First-principles data

## Rb2CaMgF6 [Fm-3m]
HSE results
lowest optical phonon at the zone centre (negative if imaginary): 80.40 cm⁻¹

## Zr2Zn2GaGe [P-6m2]
optPBE-vdW results
volume: 17.5 Å³/atom

## WRhCu2 [P4/mmm]
SCAN results
formation energy: 0.33 eV/atom

## Ba2GeO4 [I4/mmm], +1% uniaxial strain along [001]
HSE results
theoretical smallest direct gap: 4.558 eV
energy relative to the unstrained cell: 0.530 meV/atom
uniaxial stress, positive in tension: 1.125 GPa

## CaHgF4 [P4/nmm], 2 + 2 superlattice
PET-MAD-S 1.6 (machine-learned potential) results
formation energy: -2.95 eV/atom

## Ta2NbGa2 [P4/mbm], on the lattice of Ta2NbSi2
GGA-PBEsol results
mean distance to the nearest neighbour: 2.503 Å
mean distance from the Ga site to its 9 nearest neighbours: 2.610 Å

## strontium hexafluorozirconate (SrZrF6) [Cmme]
r2SCAN+D3(BJ) results
volume: 13.7 Å³/atom

## molybdenum monophosphide (MoP) [P-6m2]
LAK results
density of states within about 0.4 eV of the Fermi level: 0.379 states/eV per atom

## HfTeSe [C2/m], -1.5% biaxial strain in the (100) plane
MS-PBEl results
density of states within about 0.2 eV of the Fermi level: 0.128 states/eV per atom

## Ba2YAlO5 [Imma]
HSE results
theoretical band gap: 4.55 eV

## Ga3B2As5 [I-4m2]
HSE results
theoretical smallest direct gap: 0.969 eV

## Sr2In [I4/mmm]
PET-MAD-S 1.6 (machine-learned potential) results
lowest optical phonon at the zone centre (negative if imaginary): 72.92 cm⁻¹

## FrFeF6 [R-3], on the lattice of FrOsF6
GGA-PBEsol results
theoretical band gap: 1.83 eV

## Na2Rb2SSe [P4mm]
r²SCAN results
theoretical smallest direct gap: 2.022 eV

## WCu5 [Cmmm]
r²SCAN results
remark: without LO-TO splitting
highest zone-center phonon frequency: 234 cm-1

## Nb2Ti2GeSi [P4mm]
MACE-MPA-0 (machine-learned potential) results
volume: 15.9 Å³/atom